DFT results

Hf_Ti-doped cubic SrTiO$_3$ (Pm-3m) at 6.25% Ti-site occupancy (1.0×10^21 cm^-3), periodic array of neutral dopants, at the undoped r2SCAN lattice, site symmetry m-3m
functional: DFT-r2SCAN
remark: not checked against measurements; forms that distort the whole host were lower
interatomic distance from Hf averaged over its first nearest neighbors (1NN): 2.021 Å
displacement Δr of Hf relative to the host lattice site: 0.00 Å
mean bond distance between the atom to be replaced and its first neighbours in the perfect host crystal: 1.953 Å

Zn$_2$SnO$_4$ (P$_{4122}$) doped with 1.5×10^21 cm^-3 Hf on Zn sites (6.25% substitution), neutral dopants in a periodic cell, adjacent to 6 O, pure-host r2SCAN lattice, point group 2 at the site
functional: DFT-r2SCAN
remark: not checked against measurements; another form is close in energy, and other methods may prefer it
interatomic distance from Hf averaged over its first nearest neighbors (1NN): 2.080 Å
shortest bond length around Hf: 2.011 Å
max. Hf NN distance: 2.159 Å
displacement Δr of Hf relative to the host lattice site: 0.05 Å
mean bond distance between the atom to be replaced and its first neighbours in the perfect host crystal: 2.123 Å
mean stress-free linear lattice strain: 0.873 %